Simulation summary

## Sn2H2Cl4 [P21/c]
r²SCAN+D3(BJ) results
mean first-shell distance ⟨R⟩ for the Sn site: 1.698 Å

## Ag<sub>2</sub>CuSn<sub>9</sub> [#12]
GGA-PBEsol results
mean first-shell distance ⟨R⟩ for the Sn site: 3.286 Å

## Sn<sub>3</sub>VN [#12]
r²SCAN results
remark: doubtful: the cells may differ in a second way, such as a distortion that only some of them made, so their differences needn't come from the stated change
mean first-shell distance ⟨R⟩ for the Sn site: 2.697 Å

## Sn<sub>5</sub>Se<sub>2</sub>I<sub>6</sub> [#12]
r²SCAN+rVV10 results
mean first-shell distance ⟨R⟩ for the Sn site: 2.955 Å